Within HSE06 hybrid DFT, a Ge dangling bond (backed by three Ge) with added F near the interface of Al2O3 on Ge(001) (0.5 Å into the Ge from interface 2, the lower (001) face of Ge against Al2O3) (remark: one site in one model; the site was built around H, so may be tight; a lower structure may be missing; the defect moves or rebonds away from this site; not checked against measurements) is found to have a passivation reaction energy (negative if exothermic) exchanging atoms with F2 molecules (Fermi level at mid-gap of Ge) of -3.28 eV and a passivation reaction energy (negative if exothermic) from HF, releasing 1/2 H2 (Fermi level at mid-gap of Ge) of -0.37 eV.
Within HSE06 hybrid DFT, a Ge dangling bond with two Ge back bonds and one O back bond near the Ge(001)/HfO$_2$ interface after F addition (0.3 Å into the Ge from interface 2, the lower (001) face of Ge against HfO2) (remark: one site in one model; the site was built around H, so may be tight; a lower structure may be missing; not checked against measurements) is found to have a passivation reaction energy (negative if exothermic) exchanging atoms with F2 molecules (Fermi level at mid-gap of Ge) of -3.26 eV and a passivation reaction energy (negative if exothermic) from HF, releasing 1/2 H2 (Fermi level at mid-gap of Ge) of -0.35 eV.
C on O's site with added F near the interface of amorphous HfO2 on amorphous In2O3 (6.4 Å into the amorphous In2O3 from interface 1) was studied in HSE06 hybrid DFT (remark: one site in one model; includes a wider rearrangement of the stack; an unsure charge correction; not checked against measurements), where its passivation reaction energy (negative if exothermic) exchanging atoms with F2 molecules (Fermi level at mid-gap of amorphous In2O3) equals 0.34 eV and its passivation reaction energy (negative if exothermic) from HF, releasing 1/2 H2 (Fermi level at mid-gap of amorphous In2O3) equals 3.24 eV.
an N dangling bond (backed by two Si) with added F near the interface of Si4O5N2 on Si(001) (3.7 Å into the amorphous Si4O5N2 from interface 2) was studied in HSE06 hybrid DFT (remark: one site in one model; the site was built around H, so may be tight; a lower structure may be missing; not checked against measurements), where its passivation reaction energy (negative if exothermic) exchanging atoms with F2 molecules (Fermi level at mid-gap of Si) equals -1.44 eV and its passivation reaction energy (negative if exothermic) from HF, releasing 1/2 H2 (Fermi level at mid-gap of Si) equals 1.47 eV.
an undercoordinated Si site (three C neighbors, one dangling bond) to which F has been added near the boundary between Al$_2$O$_3$ and 4H-SiC(0001) (0.9 Å into the 4H-SiC from interface 1, the Si face, (0001), of 4H-SiC against Al2O3) was studied in HSE06 hybrid DFT (remark: one site in one model; the site was built around H, so may be tight; a lower structure may be missing; not checked against measurements), where its passivation reaction energy (negative if exothermic) exchanging atoms with F2 molecules (Fermi level at mid-gap of 4H-SiC) equals -5.28 eV and its passivation reaction energy (negative if exothermic) from HF, releasing 1/2 H2 (Fermi level at mid-gap of 4H-SiC) equals -2.37 eV.
Within HSE06 hybrid DFT, the fluorine-decorated oxygen vacancy close to the a-Al$_2$O$_3$/bixbyite-In$_2$O$_3$(001) interface (0.1 Å into the amorphous Al2O3 from interface 1) (remark: one site in one model; a nearby site is lower; a lower state of another sort isn't counted; a lower structure may be missing; not checked against measurements) is found to have a passivation reaction energy (negative if exothermic) exchanging atoms with F2 molecules (Fermi level at mid-gap of bixbyite In2O3) of -3.19 eV and a passivation reaction energy (negative if exothermic) from HF, releasing 1/2 H2 (Fermi level at mid-gap of bixbyite In2O3) of -0.29 eV.
a Si dangling bond (backed by three O) with added F near the interface of SiO2 on Si(001) (model 4) (3.8 Å into the amorphous SiO2 from interface 1) was studied in r2SCAN meta-GGA (remark: one site in one model; the site was built around H, so may be tight; a lower structure may be missing; not checked against measurements), where its passivation reaction energy (negative if exothermic) exchanging atoms with F2 molecules (Fermi level at mid-gap of Si) equals -5.74 eV and its passivation reaction energy (negative if exothermic) from HF, releasing 1/2 H2 (Fermi level at mid-gap of Si) equals -2.92 eV.
an O vacancy with added F near the interface of amorphous HfO2 on amorphous InGaZn4O7 (0.2 Å into the amorphous HfO2 from interface 1) was studied in HSE06 hybrid DFT (remark: one site in one model; the defect moves or rebonds away from this site; a lower structure may be missing; not checked against measurements), where its passivation reaction energy (negative if exothermic) exchanging atoms with F2 molecules (Fermi level at mid-gap of amorphous InGaZn4O7) equals -1.16 eV and its passivation reaction energy (negative if exothermic) from HF, releasing 1/2 H2 (Fermi level at mid-gap of amorphous InGaZn4O7) equals 1.75 eV.
Within HSE06 hybrid DFT, substitutional tungsten (W_Ga) with additional fluorine near the a-Al$_2$O$_3$/a-InGaZnO$_4$ heterointerface (2.4 Å into the amorphous InGaZnO4 from interface 1) (remark: one site in one model; includes a wider rearrangement of the stack; not checked against measurements) is found to have a passivation reaction energy (negative if exothermic) exchanging atoms with F2 molecules (Fermi level at mid-gap of amorphous InGaZnO4) of -3.11 eV and a passivation reaction energy (negative if exothermic) from HF, releasing 1/2 H2 (Fermi level at mid-gap of amorphous InGaZnO4) of -0.20 eV.
a C dangling bond (backed by three Si) with added F near the interface of nitrided SiO2 on the polar faces of 4H-SiC (1.0 Å into the 4H-SiC from interface 2, the C face, (000-1), of 4H-SiC against nitrided SiO2) was studied in HSE06 hybrid DFT (remark: one site in one model; the site was built around H, so may be tight; a lower structure may be missing; not checked against measurements), where its passivation reaction energy (negative if exothermic) exchanging atoms with F2 molecules (Fermi level at mid-gap of 4H-SiC) equals -2.79 eV and its passivation reaction energy (negative if exothermic) from HF, releasing 1/2 H2 (Fermi level at mid-gap of 4H-SiC) equals 0.11 eV.
Within r2SCAN meta-GGA, a Si dangling bond (backed by two Si and one Ge) with added F near the interface of SiO2 on Si0.75Ge0.25(110) strained to Si (0.9 Å into the Si0.75Ge0.25 from interface 2) (remark: one site in one model; the site was built around H, so may be tight; a lower structure may be missing; not checked against measurements) is found to have a passivation reaction energy (negative if exothermic) exchanging atoms with F2 molecules (Fermi level at mid-gap of Si0.75Ge0.25) of -4.65 eV and a passivation reaction energy (negative if exothermic) from HF, releasing 1/2 H2 (Fermi level at mid-gap of Si0.75Ge0.25) of -1.83 eV.
Within HSE06 hybrid DFT, an O vacancy with added 2 F near the interface of amorphous SiO2 on amorphous InGaZnO4 (1.2 Å into the amorphous InGaZnO4 from interface 2) (remark: one site in one model; includes a wider rearrangement of the stack; a lower structure may be missing; not checked against measurements) is found to have a passivation reaction energy (negative if exothermic) exchanging atoms with F2 molecules (Fermi level at mid-gap of amorphous InGaZnO4) of -5.58 eV and a passivation reaction energy (negative if exothermic) from 2 HF, releasing H2 (Fermi level at mid-gap of amorphous InGaZnO4) of 0.23 eV.
a Si dangling bond with two Si back bonds and one O back bond near the Si(001)/HfO$_2$ interface after F addition (0.5 Å into the Si from interface 1, the upper (001) face of Si against HfO2) was studied in r2SCAN meta-GGA (remark: one site in one model; the site was built around H, so may be tight; a lower structure may be missing; not checked against measurements), where its passivation reaction energy (negative if exothermic) exchanging atoms with F2 molecules (Fermi level at mid-gap of Si) equals -5.39 eV and its passivation reaction energy (negative if exothermic) from HF, releasing 1/2 H2 (Fermi level at mid-gap of Si) equals -2.58 eV.
Within HISS, an O vacancy with added F near the interface of HfO2/SiO2 on Si0.75Ge0.25(001) strained to Si (0.1 Å into the amorphous SiO2 from interface 1, the upper (001) face of Si0.75Ge0.25 against SiO2) (remark: one site in one model; not checked against measurements) is found to have a passivation reaction energy (negative if exothermic) exchanging atoms with F2 molecules (Fermi level at mid-gap of Si0.75Ge0.25) of -3.55 eV and a passivation reaction energy (negative if exothermic) from HF, releasing 1/2 H2 (Fermi level at mid-gap of Si0.75Ge0.25) of -0.51 eV.
Within HSE06 hybrid DFT, the fluorine–nitrogen-vacancy complex in the vicinity of the Si(001)–Si$_3$N$_4$ interface (0.1 Å into the Si from interface 1) (remark: one site in one model; not checked against measurements) is found to have a passivation reaction energy (negative if exothermic) exchanging atoms with F2 molecules (Fermi level at mid-gap of Si) of -4.91 eV and a passivation reaction energy (negative if exothermic) from HF, releasing 1/2 H2 (Fermi level at mid-gap of Si) of -2.00 eV.
defect complex V_O + 2 F near the heterointerface of an amorphous HfO$_2$ film on amorphous InGaZnO$_4$ (6.3 Å into the amorphous InGaZnO4 from interface 1) was studied in HISS (remark: one site in one model; a nearby site is lower; a lower state of another sort isn't counted; a lower structure may be missing; not checked against measurements), where its passivation reaction energy (negative if exothermic) exchanging atoms with F2 molecules (Fermi level at mid-gap of amorphous InGaZnO4) equals -5.37 eV and its passivation reaction energy (negative if exothermic) from 2 HF, releasing H2 (Fermi level at mid-gap of amorphous InGaZnO4) equals 0.71 eV.
defect complex V_O + 2 F near the heterointerface of an amorphous Al$_2$O$_3$ film on amorphous In$_3$GaZn$_2$O$_8$ (0.4 Å into the amorphous Al2O3 from interface 2) was studied in HSE06 hybrid DFT (remark: one site in one model; a nearby site is lower; a lower state of another sort isn't counted; includes a wider rearrangement of the stack; a lower structure may be missing; not checked against measurements), where its passivation reaction energy (negative if exothermic) exchanging atoms with F2 molecules (Fermi level at mid-gap of amorphous In3GaZn2O8) equals -5.75 eV and its passivation reaction energy (negative if exothermic) from 2 HF, releasing H2 (Fermi level at mid-gap of amorphous In3GaZn2O8) equals 0.06 eV.
Within r2SCAN meta-GGA, an O vacancy with added F near the interface of amorphous HfO2 on amorphous InGa3Zn2O8 (2.0 Å into the amorphous HfO2 from interface 1) (remark: one site in one model; includes a wider rearrangement of the stack; a lower structure may be missing; not checked against measurements) is found to have a passivation reaction energy (negative if exothermic) exchanging atoms with F2 molecules (Fermi level at mid-gap of amorphous InGa3Zn2O8) of -2.51 eV and a passivation reaction energy (negative if exothermic) from HF, releasing 1/2 H2 (Fermi level at mid-gap of amorphous InGa3Zn2O8) of 0.31 eV.
Within r2SCAN meta-GGA, a Ga dangling bond (backed by three As) with added F near the interface of Al2O3 on In0.5Ga0.5As(110) (1.1 Å into the In0.5Ga0.5As from interface 1, the upper (110) face of In0.5Ga0.5As against Al2O3) (remark: one site in one model; the site was built around H, so may be tight; a lower structure may be missing; the passivant also bonds to other atoms; not checked against measurements) is found to have a passivation reaction energy (negative if exothermic) exchanging atoms with F2 molecules (Fermi level at mid-gap of In0.5Ga0.5As) of -4.56 eV and a passivation reaction energy (negative if exothermic) from HF, releasing 1/2 H2 (Fermi level at mid-gap of In0.5Ga0.5As) of -1.74 eV.
an O vacancy with added 2 F near the interface of SiO2 on the polar faces of GaN (0.7 Å into the amorphous SiO2 from interface 1, the Ga face, (0001), of GaN against SiO2) was studied in r2SCAN meta-GGA (remark: one site in one model; not checked against measurements), where its passivation reaction energy (negative if exothermic) exchanging atoms with F2 molecules (Fermi level at mid-gap of GaN) equals -9.52 eV and its passivation reaction energy (negative if exothermic) from 2 HF, releasing H2 (Fermi level at mid-gap of GaN) equals -3.89 eV.
a Si dangling bond (backed by two Si and one O) with added F near the interface of La-doped HfO2/SiO2 on Si(001) (0.4 Å into the Si from interface 4, the lower (001) face of Si against SiO2) was studied in HISS (remark: one site in one model; the site was built around H, so may be tight; a lower structure may be missing; not checked against measurements), where its passivation reaction energy (negative if exothermic) exchanging atoms with F2 molecules (Fermi level at mid-gap of Si) equals -5.67 eV and its passivation reaction energy (negative if exothermic) from HF, releasing 1/2 H2 (Fermi level at mid-gap of Si) equals -2.63 eV.